## gas-phase bond fission of SiH2FCl yielding SiH2F + Cl
ωB97M-V//ωB97X-D3(BJ) results
remark: not checked against measurements
BDE at 0 K: 4.95 eV

## diamond cubic Si, nearest-neighbor Te(Si)–O(i) pair, charge +2, C1 but nearly Cs symmetry, local vibrational mode: the 2nd highest of 2, mostly of atoms other than the defect's O
r2SCAN meta-GGA results
harmonic wavenumber ν̃: 632 1/cm
harmonic mode frequency ω (64-site supercell, Brillouin zone sampled at one point): 644 1/cm
harmonic wavenumber after ¹⁶O → ¹⁸O isotopic substitution of the defect's oxygen: 631 1/cm

## TiN (space group Fm-3m), Al(i) defect
optB86b-vdW on r2SCAN geometries results
remark: not checked against measurements
impurity formation energy of Al with μ_Al = E_bulk(Al): 7.88 eV

## MoOI2(ads) on Mo(111)
rev-vdW-DF2 results
remark: this method missed its lab check on binding energies; a bond is so stretched that an adsorbate may be little more than its pieces
harmonic Gibbs free energy of adsorption at 10 Pa and 200 °C: -5.83 eV
harmonic Gibbs free energy of adsorption at 10 Pa and 300 °C: -5.52 eV
harmonic Gibbs free energy of adsorption at 10 Pa and 400 °C: -5.22 eV

## methylated a-SiO2 slab modeling SiOCH, bearing 2.8 Si-CH3 groups and 1.4 OH groups per nm², reaction OH* + aniline → NHPh* + H2O, A = 1.45 nm², P = 10 Pa
transition-state theory on HSE06-D3(BJ)//r2SCAN+rVV10 results
remark: r2SCAN+rVV10 missed its lab check on sticking probabilities; one patch of a glass that a learned potential made; the slab may have a lower form; with estimated vibrations
Arrhenius activation energy of the surface reaction starting from the adsorbed state at 250 °C: 1.73 eV
log10(k/s⁻¹) from the adsorbed state at 250 °C: -4.8
log10 kr (reverse reaction, kr in s⁻¹) at 250 °C: 2.5
log10 of the fraction of impinging molecules that react at 250 °C: -13.3

## polar orthorhombic (Pca21) Hf0.5Zr0.5O2 with La on 6.25% of the cation sites and compensating vacancies on 1.56% of the O sites, (001) film at +3% biaxial strain, one quasi-random Hf15Zr15La2O63 cell, single domain, axis 1 the long one and 3 along the polarization as counted from fluorite
r2SCAN+rVV10 results
remark: not checked against measurements
piezoelectric strain coefficient d33,f of a clamped thin film, normal to the film plane: -9.27 pm/V

## the gas-phase reaction SnF4(NCMe) → SnF4 + MeCN, NCMe: acetonitrile
PBE0-D3(BJ) results
Sn-N bond length to the leaving ligand in the reactant: 2.299 Å
Wiberg-Mayer bond order to the leaving group (total): 0.33
relaxed force constant of the breaking bond: 71 N/m
Bader charge of the leaving ligand in the reactant: 0.11 e
ΔE_elec for dissociation into unrelaxed fragments: 109 kJ/mol

## HN(CH3)2 adsorbed on NiSi(111) exposing both Ni and Si atoms
r2SCAN+rVV10//rev-vdW-DF2 results
remark: the same calculation in rev-vdW-DF2 missed its lab check
adsorption energy (negative values indicate binding): -1.77 eV
E_form (ref. CH4(g), NH3(g), H2(g)): 0.34 eV

## glassy InGaZnO4, O atom (bonded to 2 In, 1 Ga and 1 Zn; 3.15 Å from the defect) at an O vacancy holding two H (charge 0; as two H on metals; the missing O was bonded to 1 Ga and 3 Zn; nearest metals Zn at 1.7 Å, Zn at 1.9 Å, Zn at 2.5 Å, Ga at 3.1 Å and In at 3.4 Å)
r2SCAN meta-GGA results
remark: such values missed their lab check; a learned potential made the glass
¹⁷O NMR quadrupolar coupling parameter C_Q: -2.98 MHz
quadrupolar asymmetry: 0.42

## protonolysis reaction WF6 + CH3CH(CH3)OH → W(CH3CH(CH3)O)F5 + HF in the gas phase
CCSD(T)//ωB97X-D3(BJ) results
remark: the same calculation in ωB97M-V missed its lab check on transition metals' reaction enthalpies
enthalpy change from reactants to products at 298 K: -37.6 kJ/mol

## Ti at the coincidence boundary between Cu (001) and TiN (001), on the most open Cu position, 1 solute per 0.83 nm², 13:9 surface-cell ratio, 33.7° in-plane rotation, TiN under 1.5% and 1.5% strain
r2SCAN meta-GGA results
remark: not checked against measurements; an idealized interface, with no sites tried inside the TiN
dopant or impurity segregation energy, bulk Cu substitutional site as zero (negative if trapped): -0.81 eV

## perovskite-type SrTiO3, (111) film at +0.5% biaxial strain, space group Cc, pseudocubic axes a ≤ b ≤ c
r2SCAN+rVV10 results
remark: not checked against measurements; its symmetry isn't settled
a-axis length: 3.904 Å
b-axis lattice constant: 3.907 Å
lattice parameter c: 3.907 Å
V/f.u.: 59.60 Å3
average bond angle at anions shared by neighboring octahedra: 173.3 °
maximum lattice angle deviation from 90°: 0.3 °

## gaseous OsO2F2, name: difluorodioxoosmium
ωB97M-V without VV10//ωB97X-D3(BJ) results
permanent dipole moment (PDM): 1.54 D

## near-interface Ge dangling bond with two Si and one Ge back-bonds at SiO2 on strain-relaxed Si0.5Ge0.5(001), 0.9 Å into the Si0.5Ge0.5 from interface 1, total charge 0, reaction: Ge• + H2 → Ge-H + H
RPBE results
remark: one path at one site in one model; the released atom ends up bonded, not free; the same calculation in HSE06 missed its lab check
energy of the initial state with respect to the neutral dangling bond plus free H2: 0.20 eV
ETS − E(DB⁰) − E(H2, gas): 1.79 eV
final-state energy relative to the isolated neutral dangling bond and gas-phase H2: 0.58 eV
ΔE of reaction, isolated reactants to isolated products: 1.50 eV

## gaseous V(NH2)4, name: tetraamidovanadium
CCSD(T)//ωB97X-D3(BJ) results
remark: not checked against measurements
adiabatic electron affinity (AEA): 0.50 eV

## monoclinic Ga2O3, Ni(Ga) defect, charge 0, spin 1/2, on the Ga site with 6 O at a mean 2.00 Å, about C1 symmetry, nucleus: Ni with 6 O at 1.89 to 2.12 Å, part of the defect and with the most spin
HSE06 hybrid DFT results
remark: not checked against measurements
nuclear quadrupole coupling constant e²qQ/h of ⁶¹Ni: -48.3 MHz
η_EFG: 0.22

## F-terminated α-Al2O3(0001) (15.3 F/nm²), ligand transfer F* + AlCl(CH3)2 → Cl* + AlF(CH3)2, which hands Cl to a top Al atom (originally bonded to 3 O and 3 F; already with 1 Cl in place of as many F), 1.37 nm² surface cell
RPBE//r2SCAN+rVV10 results
remark: not checked against measurements; a surface atom is also pulled from its site
reaction energy before product desorption, relative to the separated reactants: 0.67 eV

## YAG (Al5Y3O12) (space group Ia-3d), Ru(Y) defect
HSE06 hybrid DFT results
remark: less sure for a partly filled d or f shell; the host's gap may be too narrow
(2+/1+) defect level above the top of the valence band: 0.98 eV
(2+/1+) defect level below the bottom of the conduction band: 5.32 eV
(1+/0) defect level above the top of the valence band: 2.30 eV
(1+/0) defect level below the bottom of the conduction band: 3.99 eV
(0/1-) defect level above the top of the valence band: 3.58 eV
(0/1-) defect level below the bottom of the conduction band: 2.71 eV

## slab model of the monoclinic ZrO2 (110) surface (P21/c, free-standing, 8 cation layers), 2 F in place of one O, substitution density 2 per 39 Å² on each surface
r2SCAN+rVV10 results
remark: not checked against measurements
surface energy γ (mean of both faces, relative to the crystal and free HF and H2O at 0 K): -0.25 J m-2
E − E_ref (ref.: bulk monoclinic P21/c with isolated HF and H2O at 0 K): -76.1 meV per cation
reaction energy relative to the bare film per O replaced by 2 F, consuming HF and releasing H2O (negative if favorable): -2.363 eV
size of the vacuum-level shift from one face to the other: 0.00 eV
change in ionization potential relative to the bare film (from the bulk VBM, averaged over both surfaces): 3.58 eV

## amorphous-state HfF4, ligand transfer F* + Hhfac → hfac* + HF, which hands hfac to a top Hf atom (originally bonded to 6 F), 1.39 nm² surface cell
HSE06-D3(BJ)//r2SCAN+rVV10 results
remark: not checked against measurements; one site of one small amorphous model; the product has a lower form
ΔE (separated reactants → separated products): 0.59 eV
E_des(product): 0.41 eV

## fluorinated wurtzite ZnO(10-10), with 11.9 F per nm², band of the antisymmetric Zn-F stretch of F bonded to two Zn (mixed with the antisymmetric Zn-O stretch of O bonded to four Zn; the lower in wavenumber of 2 such; 4 modes per cell), cell area 1.3 nm²
r2SCAN+rVV10 results
bond length averaged over the stretching bonds: 1.940 Å
Cartesian force constant of the bonded pair projected onto the bond axis: 7.3 eV/Å²

## Si3H8/MoSi2(110) (tetragonal phase, Mo/Si-terminated)
detailed balance with unit sticking on optB88-vdW//rev-vdW-DF2 results
remark: the same calculation in rev-vdW-DF2 missed its lab check on binding energies; an adsorbate has partly split
log10 of the desorption rate constant in s⁻¹ at 200 °C: -11.1
log10 of the desorption rate constant in s⁻¹ at 300 °C: -5.8
log10 of the desorption rate constant in s⁻¹ at 400 °C: -2.1

## perovskite-phase SrTiO3 with Hf occupying 1 of the Ti sites in 4 formula units, (111) epilayer, in-plane strain ε∥ = +2%, space group P1, pseudocubic a ≤ b ≤ c
DFT-LDA results
remark: not checked against measurements; for one orientation of the dopants; omits the quantum motion that keeps real SrTiO3 non-polar; includes local shifts around the defects
mean Ti polar displacement ⟨ua⟩: 0.050 Å
mean Ti polar displacement along the b axis: 0.052 Å
site-averaged Ti polar displacement δc: 0.085 Å

## gas-phase reaction CuCl + SiH3 → Cu + SiH3Cl
transition-state theory with Eckart tunneling on ωB97M-V//ωB97X-D3(BJ) results
remark: not checked against measurements; in ωB97M-V at 300 °C it's limited by collisions, so only an upper bound; overstated, as the saddle lies below the reactants
log₁₀ of the rate coefficient in cm³ molecule⁻¹ s⁻¹ at 100 °C in the high-pressure limit: -9.3
log₁₀ of the rate coefficient in cm³ molecule⁻¹ s⁻¹ at 200 °C in the high-pressure limit: -9.3
log₁₀ of the rate coefficient in cm³ molecule⁻¹ s⁻¹ at 300 °C in the high-pressure limit: -9.3
log₁₀ of the rate coefficient in cm³ molecule⁻¹ s⁻¹ at 400 °C in the high-pressure limit: -9.2